First-principles data

We ran HSE06 ΔSCF on r²SCAN geometries on interstitial gallium paired with a calcium substitutional on gallium in hexagonal GaN (charge +2, atom: Ca with 6 N at 2.09 to 2.65 Å and 5 Ga at 2.48 to 2.63 Å, part of the defect) (remark: such values missed their lab check, which had only other elements) and found that its Ca 2p binding energy minus that of calcium substituting for gallium in charge state -1 is 1.33 eV.
We ran HSE06 ΔSCF on r²SCAN geometries on a zirconium substitutional on gallium paired with a calcium substitutional on gallium in monoclinic Ga2O3 (charge 0, on the Ga site with 6 O at 1.94 to 2.07 Å, atom: Ca with 6 O at 2.16 to 2.35 Å, part of the defect) (remark: such values missed their lab check, which had only other elements) and found that its Ca 2p binding energy minus that of calcium substituting for gallium in charge state -1 is 0.50 eV.
We ran PBEsol ΔSCF on r²SCAN geometries on the fluorine vacancy paired with the fluorine vacancy in alpha-CaF2 (charge 0, atom: Ca with 6 F at 2.34 to 2.35 Å, 2.4 Å from the defect) (remark: such values missed their lab check, which had only other elements; less sure, as charge may have moved towards the hole) and found that its ΔBE(Ca 2p) vs. defect-free bulk is -1.44 eV.
We ran r²SCAN ΔSCF on the oxygen vacancy paired with a calcium substitutional on hafnium in monoclinic HfO2 (#14) (charge 0, on the O site with 3 Hf at 2.04 to 2.14 Å, atom: Ca with 6 O at 2.19 to 2.34 Å, part of the defect) (remark: such values missed their lab check, which had only other elements) and found that its Ca 2p binding energy minus that of calcium substituting for hafnium in charge state -2 is 0.99 eV, its initial-state term of ΔE_B(Ca 2p) (reference: Ca on the Hf site, defect charge -2) is 1.04 eV and its core-hole screening contribution to the Ca 2p binding-energy shift with respect to substitutional Ca_Hf with charge -2 is -0.05 eV.
We ran PBEsol ΔSCF on r²SCAN geometries on the oxygen vacancy paired with a calcium substitutional on zirconium in m-ZrO2 (charge 0, on the O site with 3 Zr at 2.05 to 2.16 Å, atom: Ca with 6 O at 2.20 to 2.34 Å, part of the defect) (remark: such values missed their lab check, which had only other elements) and found that its Ca 2p binding energy minus that of calcium substituting for zirconium in charge state -2 is 0.85 eV.
We ran HSE06 ΔSCF on r²SCAN geometries on a fluorine substitutional on oxygen paired with a calcium substitutional on aluminum in sapphire (Al2O3) (charge -2, atom: Ca with 5 O at 2.11 to 2.42 Å and 1 F at 2.18 Å, part of the defect) (remark: such values missed their lab check, which had only other elements) and found that its Ca 2p binding energy minus that of calcium substituting for aluminum in charge state -1 is -0.69 eV.